Computed values

Compound; Space group; System; Functional; Energy difference ΔE with respect to the R3 ordered configuration [meV/atom]
ordered Al1.5Ga0.5O3; R-3; R-3 atomic arrangement with 50% mixed pairs; PET-MAD-S 1.6 (machine-learned potential); 2.719